Computed values

Ga₅P₂As₂Sb (R3m, rhombohedral), -0.8% biaxial strain in the (10-10) plane | PBE | average volume per atom: 24 Å³/atom